First-principles data

When Ba<sub>3</sub>AuZn<sub>3</sub> [C2/m, no. 12] is calculated with DFT (r2SCAN), the V<sub>zz</sub> at the Au nucleus is 18.0 ×10²¹ V/m², the Au quadrupolar asymmetry parameter η<sub>Q</sub> is 0.66, the unsigned quadrupole coupling constant (QCC) of Au is 239 MHz and the Au NQR frequency ν<sub>NQR</sub> (highest line) is 128 MHz.
When TaNiIr [P6<sub>3</sub>/mmc, no. 194] is calculated with DFT (r2SCAN), the V<sub>zz</sub> at the Ir nucleus is -25.2 ×10²¹ V/m², the Ir quadrupolar asymmetry parameter η<sub>Q</sub> is 0.00, the unsigned quadrupole coupling constant (QCC) of Ir is 497 MHz and the Ir NQR frequency ν<sub>NQR</sub> (highest line) is 249 MHz.
We ran DFT (r2SCAN) on Y<sub>3</sub>AuO [Cmcm, no. 63] and found that its V<sub>zz</sub> at the Au nucleus is 32.5 ×10²¹ V/m², its Au quadrupolar asymmetry parameter η<sub>Q</sub> is 0.39, its unsigned quadrupole coupling constant (QCC) of Au is 430 MHz and its Au NQR frequency ν<sub>NQR</sub> (highest line) is 220 MHz.
When Pd<sub>2</sub>Pt<sub>2</sub>Cu [R-3m, no. 166] is calculated with DFT (r2SCAN), the V<sub>zz</sub> at the Pd nucleus is -0.19 ×10²¹ V/m², the unsigned quadrupole coupling constant (QCC) of Pd is 2.97 MHz, the Pd NQR frequency ν<sub>NQR</sub> (highest line) is 0.890 MHz, the V<sub>zz</sub> at the Pt nucleus is -2.80 ×10²¹ V/m² and the Pt quadrupolar asymmetry parameter η<sub>Q</sub> is 0.00.
We ran DFT (r2SCAN) on Ti<sub>2</sub>Mn<sub>2</sub>Ir<sub>2</sub>GeSi [P-4m2, no. 115] and found that its V<sub>zz</sub> at the Si nucleus is -0.057 ×10²¹ V/m².
We ran r2SCAN+U on Hg<sub>2</sub>Co<sub>2</sub>SF<sub>6</sub> pyrochlore and found that its V<sub>zz</sub> at the Hg nucleus is -52.6 ×10²¹ V/m², its Hg quadrupolar asymmetry parameter η<sub>Q</sub> is 0.00, its unsigned quadrupole coupling constant (QCC) of Hg is 492 MHz and its Hg NQR frequency ν<sub>NQR</sub> (highest line) is 246 MHz.
When Gd2RuPt [P4/mmm] is calculated with DFT (r2SCAN), the V<sub>zz</sub> at the Pt nucleus is -12.4 ×10²¹ V/m² and the Pt quadrupolar asymmetry parameter η<sub>Q</sub> is 0.00.
We ran r2SCAN+rVV10 on LaY<sub>2</sub>Sb [Cmcm, no. 63] and found that its V<sub>zz</sub> at the La nucleus is 5.28 ×10²¹ V/m², its La quadrupolar asymmetry parameter η<sub>Q</sub> is 0.59, its unsigned quadrupole coupling constant (QCC) of La is 26.3 MHz, its La NQR frequency ν<sub>NQR</sub> (highest line) is 5.42 MHz, its V<sub>zz</sub> at the Y nucleus is -2.97 ×10²¹ V/m² and its Y quadrupolar asymmetry parameter η<sub>Q</sub> is 0.02.
When La<sub>6</sub>IrIn<sub>3</sub> [Pnnm, no. 58] is calculated with DFT (r2SCAN), the V<sub>zz</sub> at the Ir nucleus is -39.8 ×10²¹ V/m², the Ir quadrupolar asymmetry parameter η<sub>Q</sub> is 0.39, the unsigned quadrupole coupling constant (QCC) of Ir is 786 MHz and the Ir NQR frequency ν<sub>NQR</sub> (highest line) is 403 MHz.
We ran DFT (r2SCAN) on PbHg4F10 [I4/m] and found that its V<sub>zz</sub> at the Pb nucleus is 0.054 ×10²¹ V/m², its V<sub>zz</sub> at the Hg nucleus is 1.07 ×10²¹ V/m², its Hg quadrupolar asymmetry parameter η<sub>Q</sub> is 0.67, its unsigned quadrupole coupling constant (QCC) of Hg is 10.0 MHz and its Hg NQR frequency ν<sub>NQR</sub> (highest line) is 5.38 MHz.
We ran r2SCAN+U on SrHgNiF6 [P-31c] and found that its V<sub>zz</sub> at the Hg nucleus is 12.3 ×10²¹ V/m² and its Hg quadrupolar asymmetry parameter η<sub>Q</sub> is 0.00.
We ran DFT (r2SCAN) on Hf3Zr2Pt3 [P63/mcm] and found that its V<sub>zz</sub> at the Pt nucleus is 13.9 ×10²¹ V/m² and its Pt quadrupolar asymmetry parameter η<sub>Q</sub> is 0.00.
We ran DFT (r2SCAN) on IrAl<sub>5</sub> [I4/mcm, no. 140] and found that its V<sub>zz</sub> at the Ir nucleus is 4.81 ×10²¹ V/m², its Ir quadrupolar asymmetry parameter η<sub>Q</sub> is 0.00, its unsigned quadrupole coupling constant (QCC) of Ir is 94.8 MHz and its Ir NQR frequency ν<sub>NQR</sub> (highest line) is 47.4 MHz.
When VMoAu [C2/m, no. 12] is calculated with DFT (r2SCAN), the V<sub>zz</sub> at the Au nucleus is -11.6 ×10²¹ V/m², the Au quadrupolar asymmetry parameter η<sub>Q</sub> is 0.87, the unsigned quadrupole coupling constant (QCC) of Au is 154 MHz and the Au NQR frequency ν<sub>NQR</sub> (highest line) is 86.0 MHz.
We ran r2SCAN+rVV10 on CsPbHgBr<sub>5</sub> [C2/c, no. 15] and found that its V<sub>zz</sub> at the Hg nucleus is -11.6 ×10²¹ V/m², its Hg quadrupolar asymmetry parameter η<sub>Q</sub> is 0.11, its unsigned quadrupole coupling constant (QCC) of Hg is 108 MHz and its Hg NQR frequency ν<sub>NQR</sub> (highest line) is 54.1 MHz.
We ran DFT (r2SCAN) on YAu<sub>2</sub>ZnGa<sub>2</sub> [P-3m1, no. 164] and found that its V<sub>zz</sub> at the Au nucleus is 12.6 ×10²¹ V/m², its Au quadrupolar asymmetry parameter η<sub>Q</sub> is 0.00, its unsigned quadrupole coupling constant (QCC) of Au is 166 MHz and its Au NQR frequency ν<sub>NQR</sub> (highest line) is 83.2 MHz.
We ran DFT (r2SCAN) on BiAlAu2 [R-3m] and found that its V<sub>zz</sub> at the Au nucleus is 4.25 ×10²¹ V/m², its Au quadrupolar asymmetry parameter η<sub>Q</sub> is 0.00, its unsigned quadrupole coupling constant (QCC) of Au is 56.2 MHz and its Au NQR frequency ν<sub>NQR</sub> (highest line) is 28.1 MHz.
We ran DFT (r2SCAN) on Ti<sub>3</sub>Au<sub>4</sub>In [P4/mmm, no. 123] and found that its V<sub>zz</sub> at the Au nucleus is 6.18 ×10²¹ V/m², its Au quadrupolar asymmetry parameter η<sub>Q</sub> is 0.59, its unsigned quadrupole coupling constant (QCC) of Au is 81.7 MHz and its Au NQR frequency ν<sub>NQR</sub> (highest line) is 43.2 MHz.
When MgIrB [P6<sub>2</sub>22, no. 180] is calculated with DFT (r2SCAN), the V<sub>zz</sub> at the Ir nucleus is 29.3 ×10²¹ V/m², the Ir quadrupolar asymmetry parameter η<sub>Q</sub> is 0.05, the unsigned quadrupole coupling constant (QCC) of Ir is 577 MHz and the Ir NQR frequency ν<sub>NQR</sub> (highest line) is 289 MHz.
We ran DFT (r2SCAN) on Fe<sub>7</sub>ZnAl<sub>4</sub> [P-3m1, no. 164] and found that its V<sub>zz</sub> at the Zn nucleus is 2.95 ×10²¹ V/m² and its Zn quadrupolar asymmetry parameter η<sub>Q</sub> is 0.47.
When Ti<sub>5</sub>NbPt<sub>6</sub> [Cmmm, no. 65] is calculated with DFT (r2SCAN), the V<sub>zz</sub> at the Nb nucleus is 1.56 ×10²¹ V/m².
When Ca<sub>2</sub>Pt<sub>3</sub>Ge [R-3m, no. 166] is calculated with DFT (r2SCAN), the V<sub>zz</sub> at the Ge nucleus is 0.51 ×10²¹ V/m², the unsigned quadrupole coupling constant (QCC) of Ge is 2.40 MHz and the Ge NQR frequency ν<sub>NQR</sub> (highest line) is 0.400 MHz.
When Rb<sub>8</sub>AuI<sub>4</sub>Br<sub>3</sub> [R-3m, no. 166] is calculated with r2SCAN+rVV10, the V<sub>zz</sub> at the Au nucleus is -1.78 ×10²¹ V/m², the Au quadrupolar asymmetry parameter η<sub>Q</sub> is 0.00, the unsigned quadrupole coupling constant (QCC) of Au is 23.6 MHz and the Au NQR frequency ν<sub>NQR</sub> (highest line) is 11.8 MHz.
We ran DFT (r2SCAN) on Cs<sub>3</sub>Na<sub>2</sub>HgF<sub>9</sub> [P-3m1, no. 164] and found that its V<sub>zz</sub> at the Hg nucleus is 0.82 ×10²¹ V/m² and its Hg quadrupolar asymmetry parameter η<sub>Q</sub> is 0.00.
When Ti<sub>2</sub>IrPtCu<sub>2</sub>In<sub>2</sub> [P-4m2, no. 115] is calculated with DFT (r2SCAN), the V<sub>zz</sub> at the Ir nucleus is 1.09 ×10²¹ V/m² and the Ir quadrupolar asymmetry parameter η<sub>Q</sub> is 0.00.
We ran DFT (r2SCAN) on PtAuAl<sub>4</sub> [P4/mmm, no. 123] and found that its V<sub>zz</sub> at the Au nucleus is -4.38 ×10²¹ V/m², its Au quadrupolar asymmetry parameter η<sub>Q</sub> is 0.00, its unsigned quadrupole coupling constant (QCC) of Au is 57.9 MHz and its Au NQR frequency ν<sub>NQR</sub> (highest line) is 28.9 MHz.
When Ca<sub>2</sub>AuAs<sub>2</sub> [C2/m, no. 12] is calculated with DFT (r2SCAN), the V<sub>zz</sub> at the Au nucleus is 45.1 ×10²¹ V/m², the Au quadrupolar asymmetry parameter η<sub>Q</sub> is 0.16, the unsigned quadrupole coupling constant (QCC) of Au is 597 MHz and the Au NQR frequency ν<sub>NQR</sub> (highest line) is 300 MHz.
We ran DFT (r2SCAN) on Sc<sub>3</sub>Au<sub>4</sub>Ge<sub>2</sub>Si<sub>2</sub> [Immm, no. 71] and found that its V<sub>zz</sub> at the Au nucleus is -8.40 ×10²¹ V/m², its Au quadrupolar asymmetry parameter η<sub>Q</sub> is 0.29, its unsigned quadrupole coupling constant (QCC) of Au is 111 MHz, its Au NQR frequency ν<sub>NQR</sub> (highest line) is 56.3 MHz and its V<sub>zz</sub> at the Ge nucleus is 5.58 ×10²¹ V/m².
When Y6CoNi [Pmc21] is calculated with DFT (r2SCAN), the V<sub>zz</sub> at the Co nucleus is 5.88 ×10²¹ V/m², the Co quadrupolar asymmetry parameter η<sub>Q</sub> is 0.92, the unsigned quadrupole coupling constant (QCC) of Co is 59.7 MHz, the Co NQR frequency ν<sub>NQR</sub> (highest line) is 11.6 MHz, the V<sub>zz</sub> at the Ni nucleus is 7.04 ×10²¹ V/m² and the Ni quadrupolar asymmetry parameter η<sub>Q</sub> is 0.42.
When NdIrIn2 [Cmcm] is calculated with DFT (r2SCAN), the V<sub>zz</sub> at the Ir nucleus is 13.9 ×10²¹ V/m², the Ir quadrupolar asymmetry parameter η<sub>Q</sub> is 0.61, the unsigned quadrupole coupling constant (QCC) of Ir is 274 MHz and the Ir NQR frequency ν<sub>NQR</sub> (highest line) is 145 MHz.
We ran DFT (r2SCAN) on Y<sub>3</sub>IrGa<sub>3</sub>Sn<sub>2</sub> [P-62m, no. 189] and found that its V<sub>zz</sub> at the Ir nucleus is 4.80 ×10²¹ V/m², its Ir quadrupolar asymmetry parameter η<sub>Q</sub> is 0.00, its unsigned quadrupole coupling constant (QCC) of Ir is 94.7 MHz and its Ir NQR frequency ν<sub>NQR</sub> (highest line) is 47.4 MHz.
We ran r2SCAN+rVV10 on Sr<sub>3</sub>Au<sub>2</sub>Zn<sub>2</sub>Sb<sub>4</sub> [P-3m1, no. 164] and found that its V<sub>zz</sub> at the Au nucleus is 41.3 ×10²¹ V/m², its Au quadrupolar asymmetry parameter η<sub>Q</sub> is 0.00, its unsigned quadrupole coupling constant (QCC) of Au is 547 MHz and its Au NQR frequency ν<sub>NQR</sub> (highest line) is 273 MHz.